At the GGA-PBEsol level, the band of the antisymmetric C-H stretch of CH2 bonded to C and Ir (one mode per cell) at the reacting site after the step ZnEt2 → ZnEt* + Et* on bare Ir(111) (1.0 nm² cell) (remark: not checked against measurements; the product may have lower forms) shows an infrared intensity (per cell, field normal to the surface) of 0.0 km/mol.

At the HSE06 ΔSCF on r2SCAN geometries level, the (In<sub>Hf</sub>–S<sub>O</sub>) defect complex in monoclinic hafnium oxide in P2<sub>1</sub>/c (charge -1, on the O site with 3 Hf at 2.04 to 2.14 Å, atom: In with 5 O at 2.08 to 2.35 Å and 1 S at 2.32 Å, part of the defect) (remark: such values missed their lab check, which had only other elements) shows a core-level In 3d binding-energy shift (relative to In on Hf's site at charge -1) of -0.06 eV.

At the PBEsol on HSE06 geometries level, C on Al's site next to Mg on Al's site in alpha-Al2O3 in R-3c (charge +3, spin 3/2, about C1 symmetry, nucleus: O with 4 Al at 1.88 to 2.07 Å, 4.59 Å from the atom with the most spin) (remark: the ground state is unsure) shows an isotropic ¹⁷O hyperfine coupling a of -7.14 MHz, an axial ¹⁷O hyperfine coupling b (A∥ = a + 2b) of -13.5 MHz, a quadrupole coupling eQVzz/h of ¹⁷O of -2.44 MHz and a net spin on the atom (in its Voronoi cell) of 0.251 electrons.

At the r²SCAN level, interstitial C near the interface of amorphous Al2O3 on amorphous InGaZn4O7 (3.5 Å into the amorphous InGaZn4O7 from interface 2, bonded to 3 O at charge +4, bonded to 1 In + 2 O at charge +2) (remark: one site in one model; one charge is only metastable; the glass itself may hold the carrier; includes a wider rearrangement of the stack; not converged with the cell's size; the same calculation in HSE06 missed its lab check) shows a transition level above valence band of amorphous InGaZn4O7 (+4/+3) of 2.06 eV.

At the RPBE//rev-vdW-DF2 level, Al(CH3)3 adsorbed on Al-terminated RuAl(100) precovered with 1.9 dmbd per nm² (1.61 nm² cell, dmbd: 2,3-dimethylbutadiene) (remark: the same calculation in rev-vdW-DF2 missed its lab check on clean surfaces) shows an adsorption energy (negative if bound) of 0.04 eV.

At the HSE level, Al on B's site next to B on N's site in h-BN in P63/mmc (at the measured lattice, charge +1, spin 1/2, about Cs symmetry, nucleus: N with 3 B at 1.40 to 1.46 Å, 2.71 Å from the atom with the most spin, mean of 2 alike) shows a net p spin on the atom (in its PAW sphere) of 0.028 electrons.

According to r²SCAN, Ti (titanium) in P6<sub>3</sub>/mmc (remark: not checked against measurements) has a bulk ballistic conductance per area at 300 K (along [1-100]) of 0.595 ×10¹⁵ S/m².

According to PBE0-D3(BJ)/SMD//B3LYP-D4, the wet-etch step in which aqueous HF<sub>2</sub>⁻ breaks the Ge-Si bond of the SiGe cluster model Ge(SiH<sub>3</sub>)(OH)F-SiH<sub>3</sub> (3 extra explicit H2O, [etchant] = 1 M, associative pathway) (remark: this method missed its lab check) has a Gibbs energy of the reactant complex relative to the separated reactants (25 °C) of 21.1 kJ/mol, a Gibbs energy of the first intermediate relative to the separated reactants (adduct, 25 °C) of 17.6 kJ/mol, a Gibbs energy of the second transition state relative to the separated reactants (Ge-Si breaks, 25 °C) of 139.3 kJ/mol, a Gibbs energy of the second intermediate relative to the separated reactants (with the bond broken and a new group on the center, 25 °C) of 130.4 kJ/mol, a Gibbs energy of the third transition state relative to the separated reactants (2 H transfers, 25 °C) of 142.2 kJ/mol and a Gibbs energy of the product complex relative to the separated reactants (25 °C) of -6.4 kJ/mol.